Computed values

rearranged form of bare β-Si3N4(0001), after replacing 2 N by 3 O at 1.3 places per nm², 1.50 nm^2 surface supercell | r2SCAN+rVV10 (remark: a rebuilt layer, which a real surface needn't reach; from a provisional projection) | average O–Si ICOHP of added O bonded to 2 Si: -8.70 eV | avg. O-Si bond order from ICOBI, added O on 2 Si: 0.75